Simulation summary

Crystal  Symmetry  Method  Remark  Result
SmSF(001)/BP(110) interface  -  r2SCAN+rVV10 with HSE06 band edges  4f levels left out  valence band offset ΔEv (positive if lower in the substrate) -1.64 eV; conduction band offset ΔEc (positive if lower in the substrate) -1.55 eV
Fm-3m LaSe(100) on P63mc BeO(10-10)  -  r2SCAN+rVV10  -  minimum distance across the interface d_min 2.45 Å; interface dipole (ID) -0.237 eV
MgCN2(11-20) deposited on B4C(010)  -  r2SCAN+rVV10  -  minimum distance across the interface d_min 1.51 Å
YB4(110) deposited on Hf(10-10)  -  r2SCAN+rVV10  -  work of interfacial separation 4.20 J m-2; minimum distance across the interface d_min 2.33 Å; Φ(film) − Φ(substrate) 0.768 eV
1L-Bi2Te3/1L-PtS2  -  HSE06 with r2SCAN's spin-orbit shift  -  calculated band gap of the bottom layer 2.62 eV
ZnO/MgxZn1−xO (x = 0.1875) interface on a (10−10) ZnO substrate  -  HSE06 + spin-orbit coupling  -  conduction band offset ΔEc (positive if lower in the first layer) 0.232 eV; calculated band gap of the first layer 2.47 eV; calculated band gap of the second layer 2.84 eV
Cs(110) deposited on 1T'-MoTe2(001)  -  r2SCAN+rVV10  -  work of interfacial separation 0.773 J m-2; minimum distance across the interface d_min 3.60 Å; Φ(film) − Φ(substrate) -2.63 eV
ZrSi2(021)/SrGa4O7(110) interface  -  r2SCAN+rVV10 with HSE06 band edges  this method failed a lab check: a barrier's change between two metals on one substrate  φBn 0.380 eV; φBp 3.99 eV
Ti2GaC(0001) deposited on WS2(0001)  -  r2SCAN+rVV10  this method failed a lab check: work of separation  work of interfacial separation 2.91 J m-2
ScRh3(110) deposited on AlInP2(100) [zincblende (110)]  -  r2SCAN+rVV10  -  minimum distance across the interface d_min 2.17 Å; interface dipole (ID) -0.718 eV
orthorhombic ThGdKTe6  Amm2  HSE06  -  calculated direct band gap 0.53 eV
ZnF2(100) deposited on RbCl(100)  -  r2SCAN+rVV10  -  work of interfacial separation 0.399 J m-2; minimum distance across the interface d_min 2.43 Å; interface dipole (ID) 2.55 eV
Ni3Si(111) deposited on Ru(0001), lattice match 2  -  r2SCAN+rVV10  -  work of interfacial separation 4.63 J m-2; minimum distance across the interface d_min 2.40 Å; Φ(film) − Φ(substrate) 0.0481 eV
ZnAl2Se4(100) deposited on rhombohedral MoS2(0001)  -  r2SCAN+rVV10  -  work of interfacial separation 0.165 J m-2; minimum distance across the interface d_min 3.38 Å; interface dipole (ID) -0.118 eV
CuSbS2(001) deposited on SrZn2As2(0001)  -  r2SCAN+rVV10  -  work of interfacial separation 0.593 J m-2; minimum distance across the interface d_min 2.49 Å; interface dipole (ID) -0.558 eV
NdN(100) deposited on GaAs(100)  -  r2SCAN+rVV10  -  work of interfacial separation 1.16 J m-2; minimum distance across the interface d_min 1.96 Å; interface dipole (ID) -2.10 eV